N$_{2}$H$_{4}$ on the hydroxylated ($\bar{1}$11) facet of monoclinic-phase ZrO$_{2}$ bearing 4.5 bridging OH nm⁻², adsorbed without dissociation, 0.75/nm²
functional: r2SCAN+rVV10
shortest N-Zr bond length between adsorbate and surface: 2.41 Å
length of the shortest N-H···O H-bond, measured from the adsorbate H atom to the acceptor: 2.04 Å
largest Δd(N-H) on adsorption: 0.011 Å
largest-magnitude change in N-N bond length on adsorption (signed): 0.008 Å